Calculated properties

(010)-oriented orthorhombic ordered LaGa0.5Al2.5 surface (space group Amm2, no. 38), 9.9 Å thick layer; HSE06 (remark: doubtful: it includes the strain energy of another functional's geometry); γ_surf 1.21 J m-2
(11-20)-oriented rhombohedral rubidium hexafluorobismuthate surface (space group R-3, no. 148), 3.9 Å thick layer; PBEsol; γ_surf 0.08 J m-2
Cd2Hg3S3Se2 (space group Imm2), (010) surface, 4.2 Å film; PBEsol; γ_surf 0.22 J m-2
(100)-oriented tetragonal Mg2Ag2In surface (space group P4/mbm, no. 127), 11.3 Å thick layer; PBEsol; γ_surf 0.95 J m-2
(110)-oriented tetragonal TaPd5Zn4 surface (space group P4/mmm, no. 123), 6.0 Å thick layer; PET-MAD-S 1.6 (machine-learned potential); γ_surf 1.61 J m-2
(10-11)-oriented rhombohedral Ta6Mo surface (space group R-3, no. 148), 8.2 Å thick layer; r2SCAN+rVV10; γ_surf 3.29 J m-2
(100)-oriented tetragonal MoPd7 surface (space group I4/mmm, no. 139), 3.9 Å thick layer; r2SCAN+SOC (remark: doubtful: it includes the strain energy of another functional's geometry); γ_surf 1.81 J m-2
(100)-oriented triclinic RbICl surface (space group P-1, no. 2), 4.6 Å thick layer; SevenNet-0 (machine-learned potential); γ_surf 0.12 J m-2